Simulation summary

Calculations on La$_5$Al$_2$Sn in I4/mcm with DFT-HSE06 yield a near-Fermi-level density of states (DOS, window half-width ≈ 0.4 eV) of 0.794 states/eV per atom. Calculations on a Ge substitutional on Al in NbPd$_2$Al in P4/mmm (1 of 8 replaced) with HSE12s (remark: doubtful: the average over energy may be far from the value at the Fermi level itself, and can even change the other way) yield a near-Fermi-level density of states (DOS, window half-width ≈ 0.4 eV) of 0.508 states/eV per atom. Calculations on IrBiO4 in P-1 with DFT (LDA) yield a near-Fermi-level density of states (DOS, window half-width ≈ 0.4 eV) of 0.550 states/eV per atom. Calculations on a neutral H interstitial in Sr8AsP5 in I-4 (28-atom cell) with DFT-PBEsol yield a near-Fermi-level density of states (DOS, window half-width ≈ 0.4 eV) of 0.721 states/eV per atom. With DFT-HSE06, we obtain for Pt$_8$In$_2$P in P4/mmm a near-Fermi-level density of states (DOS, window half-width ≈ 0.4 eV) of 0.371 states/eV per atom. With optPBE-vdW, we obtain for neutral O at an interstitial site in BaCu in R$\bar{3}$m (supercell size: 28 atoms) (remark: doubtful: the average over energy may be far from the value at the Fermi level itself, and can even change the other way) a near-Fermi-level density of states (DOS, window half-width ≈ 0.4 eV) of 0.725 states/eV per atom. With DFT (LDA), we obtain for a neutral native N interstitial in Zr$_7$C$_3$N$_4$ in C2/m (supercell size: 42 atoms) a near-Fermi-level density of states (DOS, window half-width ≈ 0.4 eV) of 0.262 states/eV per atom. With DFT-PBEsol, we obtain for CaTl$_3$ in Pm$\bar{3}$m a near-Fermi-level density of states (DOS, window half-width ≈ 0.4 eV) of 0.526 states/eV per atom. Calculations on MgTaNi$_2$ in P4/mmm with DFT-HSE06 yield a near-Fermi-level density of states (DOS, window half-width ≈ 0.4 eV) of 0.352 states/eV per atom. Calculations on a neutral Zn vacancy (next to 1 Hf, 1 Ni and 12 Zn) in HfNiZn$_{11}$ in P$\bar{1}$ (supercell size: 26 atoms) with DFT-r2SCAN yield a near-Fermi-level density of states (DOS, window half-width ≈ 0.4 eV) of 0.338 states/eV per atom. With DFT-r2SCAN, we obtain for a Sc substitutional on Ta in TaFeAs in Pnma (1 of 8 replaced) a near-Fermi-level density of states (DOS, window half-width ≈ 0.4 eV) of 0.536 states/eV per atom. Calculations on MnCoPdAu$_6$ in Cm with DFT-r2SCAN yield a near-Fermi-level density of states (DOS, window half-width ≈ 0.4 eV) of 0.353 states/eV per atom, a spin polarization ratio near the Fermi energy of -20.87 %, a VRH shear modulus G of 32.83 GPa, a polycrystalline Young's modulus (Hill) of 91.79 GPa, a max. atomic spin moment m$_s$ of 4.377 μ_B and a ΔE$_{mix}$ vs. C2/m Mn$_2$PdAu$_6$ and C2/m Co$_2$PdAu$_6$ of 2.902 meV per atom. Calculations on Ba3In2Sn3 in Cmcm with v2-sregTM yield a near-Fermi-level density of states (DOS, window half-width ≈ 0.4 eV) of 0.413 states/eV per atom. With TM, we obtain for a Sc substitutional on Hf in CaY$_2$HfP$_4$ in P2/m (1 of 4 replaced) a near-Fermi-level density of states (DOS, window half-width ≈ 0.4 eV) of 0.211 states/eV per atom. With r²SCAN+SOC, we obtain for an Al substitutional on Sn (site 6 of 7) in Sn$_7$Ge$_2$Si$_5$ in Imm2 (1 of 14 replaced) a near-Fermi-level density of states (DOS, window half-width ≈ 0.4 eV) of 0.122 states/eV per atom. With rev-vdW-DF2, we obtain for Zr$_3$GeSi in C2/m a near-Fermi-level density of states (DOS, window half-width ≈ 0.4 eV) of 0.718 states/eV per atom. Calculations on Ru3GaAl2 in Cmmm with DFT-r2SCAN yield a near-Fermi-level density of states (DOS, window half-width ≈ 0.4 eV) of 0.730 states/eV per atom. With DFT-HSE06, we obtain for a neutral S vacancy (5-fold site) in Sc$_6$ZrS$_8$ in Fm$\bar{3}$m (supercell size: 30 atoms) a near-Fermi-level density of states (DOS, window half-width ≈ 0.4 eV) of 0.383 states/eV per atom. Calculations on a P substitutional on As in La$_2$Pt$_3$As in Fmmm (1 of 6 replaced) with HSEsol yield a near-Fermi-level density of states (DOS, window half-width ≈ 0.4 eV) of 0.350 states/eV per atom. With DFT-r2SCAN, we obtain for the point defect Hf_Ti (site 1 of 2) in NbWTi2O8 in Pmmm (1 out of 6) a near-Fermi-level density of states (DOS, window half-width ≈ 0.4 eV) of 0.513 states/eV per atom. With DFT-HSE06, we obtain for Sn$_3$Ge$_4$ in R$\bar{3}$m a near-Fermi-level density of states (DOS, window half-width ≈ 0.4 eV) of 0.030 states/eV per atom. Calculations on a Sb substitutional on Sn in NbSnS$_2$Se$_2$ in P$\bar{3}$m1 (1 of 4 replaced) with rVV10 yield a near-Fermi-level density of states (DOS, window half-width ≈ 0.4 eV) of 0.408 states/eV per atom. Calculations on a neutral W-on-Al antisite (site 1 of 2) in WAlN2 in P3m1 (32-atom cell) with r²SCAN+SOC yield a near-Fermi-level density of states (DOS, window half-width ≈ 0.4 eV) of 0.219 states/eV per atom. Calculations on a neutral Cu-on-Al antisite in CaCu$_2$Al in P6$_3$/mmc (supercell size: 32 atoms) with r²SCAN+D4 yield a near-Fermi-level density of states (DOS, window half-width ≈ 0.4 eV) of 0.422 states/eV per atom. Calculations on a Cd substitutional on W in alpha-WC (1 of 18 replaced) with vdW-DF-cx yield a near-Fermi-level density of states (DOS, window half-width ≈ 0.4 eV) of 0.234 states/eV per atom. With DFT-PBEsol, we obtain for a neutral Mg vacancy in MgWPt2 in P4/mmm (32-atom cell) a near-Fermi-level density of states (DOS, window half-width ≈ 0.4 eV) of 0.474 states/eV per atom. Calculations on Nb substituting for Ta in θ-TaN in P-6m2 (25% Nb) with DFT-r2SCAN yield a near-Fermi-level density of states (DOS, window half-width ≈ 0.4 eV) of 0.053 states/eV per atom. Calculations on V substituting for Ta in D022 TaAl3 in I4/mmm (1 in 9) with DFT-PBEsol yield a near-Fermi-level density of states (DOS, window half-width ≈ 0.4 eV) of 0.206 states/eV per atom. With rVV10, we obtain for PuNTe in P4/nmm a near-Fermi-level density of states (DOS, window half-width ≈ 0.4 eV) of 1.368 states/eV per atom, a spin polarization ratio near the Fermi energy of 63.64 % and a max. atomic spin moment m$_s$ of 3.558 μ_B. With DFT-HSE06, we obtain for Sr$_5$Pb$_3$F in Fmmm a near-Fermi-level density of states (DOS, window half-width ≈ 0.4 eV) of 0.499 states/eV per atom. Calculations on a neutral Ni-on-Sn antisite in Ni$_7$Sn in Fm$\bar{3}$m (supercell size: 32 atoms) with DFT-PBEsol yield a near-Fermi-level density of states (DOS, window half-width ≈ 0.4 eV) of 1.429 states/eV per atom, a spin polarization ratio near the Fermi energy of -45.97 %, a net spin magnetisation per cell of 12.22 μ_B and a max. atomic spin moment m$_s$ of 0.607 μ_B. Calculations on a neutral Sc-on-Nb antisite in Ba3ScNb2O9 in P-3m1 (45-atom cell) with DFT-r2SCAN (remark: doubtful: the average over energy may be far from the value at the Fermi level itself, and can even change the other way) yield a near-Fermi-level density of states (DOS, window half-width ≈ 0.4 eV) of 0.152 states/eV per atom.